{"formula": "monoclinic ZrO2", "sg": "P2_1/c", "case": "complex formed by a Cl-on-O substitution and a Nb-on-Zr substitution, charge -1, spin 1/2, on the O site with 3 Zr at a mean 2.09 Å, about C1 symmetry, nucleus: Zr with 6 O at 2.03 to 2.26 Å and 1 Cl at 2.61 Å, 3.62 Å from the atom with the most spin", "xc": "DD-PBE0 on HSE06 geometries", "remark": "hardly checked against measurements for such a metal; the isotropic part is numerically unsure by about 3 MHz; the isotropic part lacks core polarization", "⁹¹Zr Fermi contact term A_iso [MHz]": -11.6}